When a surface Zr atom (bonded to 6 O, and to O of the adsorbate; 1.6 Å below the adsorbate-free surface's top heavy atom) beside adsorbed atomic O on hydroxylated m-ZrO$_{2}$($\bar{1}$11) slab with 4.5 bridge-bonded OH per nm² of surface (coverage 0.75 × 10¹⁴ cm⁻²) is calculated with r2SCAN on r2SCAN+rVV10 geometries (remark: a bond of the surface opens), the Bader charge on Zr in the ground state is 2.62 e and the Bader atomic charge q(Zr) in the core-hole final state, hole charge counted is 2.67 e.